With r2SCAN meta-GGA, we obtain for VBO4 in I41/amd, tetragonal a net spin moment of 0.00 μB per atom. Calculations on Be22Hf6B in Fm-3m, cubic with r2SCAN meta-GGA (remark: the magnetic order is undecided) yield a net spin moment of 0.08 μB per atom. Calculations on InCu2CsTe3 in Ama2, orthorhombic with r2SCAN+rVV10 yield a net spin moment of 0.00 μB per atom. Calculations on Ga5Cu2Nb in I4/mmm, tetragonal with r2SCAN meta-GGA yield a net spin moment of 0.00 μB per atom. With r2SCAN meta-GGA, we obtain for InRh2Tb in Fm-3m, cubic (remark: 4f moments left out) a net spin moment of 0.00 μB per atom. With r2SCAN meta-GGA, we obtain for orthorhombic TiY2O5 in Pnma, orthorhombic a net spin moment of 0.00 μB per atom. Calculations on La2SrO4 in Pnma, orthorhombic with r2SCAN meta-GGA yield a net spin moment of 0.00 μB per atom. With HSE06+D3, we obtain for LuTeCl in Pmmn a net spin moment of 0.00 μB per atom. Calculations on Dy3S4 in I-43d with r2SCAN meta-GGA (remark: 4f moments left out) yield a net spin moment of 0.00 μB per atom. Calculations on BaAgCuGeS4 in I-4 with r2SCAN meta-GGA yield a net spin moment of 0.00 μB per atom. With r2SCANh, we obtain for LiSbP2Se6 in Pc a net spin moment of 0.00 μB per atom. Calculations on HgTaS2 in P63/mmc with r2SCAN+rVV10 yield a net spin moment of 0.00 μB per atom. With r2SCAN meta-GGA, we obtain for NbScN2 in R-3m, rhombohedral a net spin moment of 0.00 μB per atom. With r2SCAN meta-GGA, we obtain for Ni2AlSi in P4/mmm a net spin moment of 0.00 μB per atom. With HSE06 hybrid DFT, we obtain for PoO2 in Fm-3m, cubic a net spin moment of 0.00 μB per atom. Calculations on LaBaTlCl6 in P-6, hexagonal with r2SCAN+rVV10 yield a net spin moment of 0.00 μB per atom.